Computed values

Q: What does MACE-MPA-0 (machine-learned potential) give for a (100) slab of ordered Sn0.4Ge0.6 (space group C2/m) (6.2-Å-thick slab passivated with hydrogen)?
A: The surface energy referenced to the bulk and molecular H2 is 0.386 J/m².

Q: What does PET-OMAD-S (machine-learned potential) give for a (111) slab of diamond-cubic germanium (space group Fd-3m) (6.6-Å-thick slab passivated with hydrogen)?
A: The surface energy referenced to the bulk and molecular H2 is 0.273 J/m².

Task: estimate the PBEsol result for a (001) slab of diamond cubic silicon (14.9-Å-thick slab passivated with hydrogen).
Answer: surface energy referenced to the bulk and molecular H2 0.496 J/m²

Q: What does LDA give for a (110) slab of 3C-silicon carbide (space group F-43m) (4.6-Å-thick slab passivated with hydrogen) (remark: doubtful: it includes the strain energy of another functional's geometry)?
A: The surface energy referenced to the bulk and molecular H2 is -0.187 J/m².

Q: What does PBEsol give for a (11-20) slab of Ge2Sn (space group P3m1) (8.5-Å-thick slab passivated with hydrogen)?
A: The surface energy referenced to the bulk and molecular H2 is 0.353 J/m².

Task: estimate the PET-OMAD-S (machine-learned potential) result for a (11-20) slab of ordered Sn0.5Ge0.25Si0.25 (space group R3m) (4.3-Å-thick slab passivated with hydrogen).
Answer: surface energy referenced to the bulk and molecular H2 0.341 J/m²

Task: estimate the PBEsol result for a (100) slab of Ge3Si2Sn (space group I-4m2) (8.2-Å-thick slab passivated with hydrogen) (remark: doubtful: it includes the strain energy of another functional's geometry).
Answer: surface energy referenced to the bulk and molecular H2 0.260 J/m²

Q: What does MS2 give for a (11-20) slab of wurtzite Si0.5Ge0.5 (space group P63mc) (7.9-Å-thick slab passivated with hydrogen) (remark: doubtful: it includes the strain energy of another functional's geometry)?
A: The surface energy referenced to the bulk and molecular H2 is 0.141 J/m².